Computed values

InNi₅ [#65]
functional: GGA-PBEsol
remark: without LO-TO splitting
ω_max(Γ): 270 cm^-1

Sc2SnP [Cmcm]
functional: LAK
average DOS within approximately ±0.2 eV of the Fermi level: 0.366 states/eV per atom

Cs₄Li₂Na₂Se₃Te [#42], under 3 GPa
functional: HSE
volume: 29.6 Å³/atom

NiCu3Mg2 [P-3m1]
functional: HSE
average DOS within approximately ±0.2 eV of the Fermi level: 0.347 states/eV per atom

AlNiP [#139]
functional: GGA-PBEsol
average DOS within approximately ±0.2 eV of the Fermi level: 0.380 states/eV per atom
Hill shear modulus: 26.28 GPa
modulus of elasticity (Hill average): 74.08 GPa
C11: 190.2 GPa
C12: 79.86 GPa
C13: 107.4 GPa

CrSe₂Ti [#162]
functional: r²SCAN
remark: doubtful: it relaxed to a cell whose proportions differ from the given one's by over 8%
E_form: -0.92 eV per atom

C₃GeSi₄ [#121]
functional: HSE
calculated energy band gap: 0.85 eV

BeMgS₆Zn₄ [#156]
functional: GGA-PBEsol
C13: 45.83 GPa
C33: 146.8 GPa
C44: 26.13 GPa
polycrystalline Poisson's ratio ν (Hill average): 0.317
vL (polycrystal): 5.771 km s⁻¹
transverse elastic wave velocity in the polycrystal: 2.987 km s⁻¹

La₂Mg [#63], +1% (001) biaxial strain
functional: r²SCAN
largest La–ligand distance in the first coordination shell: 4.196 Å
strain along the (001) plane normal: -0.594 %

Cd₃Hg₂S₄Te [#44]
functional: PET-MAD-S 1.6 (machine-learned potential)
Hill shear modulus: 15.00 GPa
modulus of elasticity (Hill average): 41.11 GPa
polycrystalline Poisson's ratio ν (Hill average): 0.371
vL (polycrystal): 3.482 km s⁻¹
transverse elastic wave velocity in the polycrystal: 1.578 km s⁻¹
Debye temperature derived from elastic moduli: 175.7 K

Ga₅In₃S₃Se₅ [#156], under 2 GPa
functional: HSE06+D3(BJ)
volume: 23.0 Å³/atom

Hf2SSe2Te [P3m1], +1.5% uniaxial strain along [11-20]
functional: r2SCAN+D3(BJ)
remark: without LO-TO splitting
ω_max(Γ): 292 cm^-1